DFT results

Sr2CN2I2 [C2/m], on the lattice of Ba2CN2I2 | vdW-DF-C09 | calculated E_gap 3.49 eV
MoO3 [P63], +2.4% biaxial strain in the (10-10) plane | B1WC | calculated E_gap 3.55 eV; vs measured: unstrained MoO3 (Pnma): band gap = 2.9 eV